DFT results

In$_4$Sc$_4$LuY$_3$O$_2$ (space group Amm2) was studied in r²SCAN, where its average Lu nearest-neighbor distance equals 2.546 angstrom.